Calculated properties

rMS-RPBEl predicts that Rb₂SBr₄ [I4/mmm] (shear strain of +3% between the [100] and [001] directions) has a calculated E_g of 2.4 eV. r2SCAN+D3(BJ) predicts that TiCu₅ [F4̄3m] has a calculated E_g of 0.0 eV. HSE06 gives Pt₂Cu₃Al₅ [P4/mmm] (+3.6% [110] uniaxial strain, lateral dimensions fixed) a calculated E_g of 0.0 eV. rVV10 predicts that C₁₆H₁₁N₃ [P1̄] (at p = 1 GPa) has a calculated E_g of 1.6 eV.